Calculated properties

Crystal & Case & Method & Remark & Result \\
\hline
cubic diamond (C) & substitutional chlorine (ClC), charge +1 & hybrid DFT (HSE06) & from a small supercell, whose images affect the defect strongly & d_Cl–C (3 nearest C) 1.72 Å; force constant k of the Cl–C stretch (3 nearest C atoms) 10.3 eV/Å²; distance between Cl and its 4th closest C neighbour 2.01 Å; k$_{stretch}$(Cl–C) for the 4th nearest C 10.1 eV/Å² \\
3C-SiC & chlorine interstitial defect (Cl$_\text{i}$), charge +1 & hybrid DFT (HSE06) & from a small supercell, whose images affect the defect strongly & nearest-neighbor Cl–C distance 1.65 Å; bond-stretching force constant k between Cl and its nearest C neighbor 27.4 eV/Å²; nearest-neighbor Cl–Si distance 1.93 Å; bond-stretching force constant k between Cl and its nearest Si neighbor 25.6 eV/Å²; separation of chlorine from its 2nd nearest neighbouring carbon atom 2.21 Å; bond-stretching force constant between chlorine and its 2nd closest carbon atom 7.5 eV/Å² \\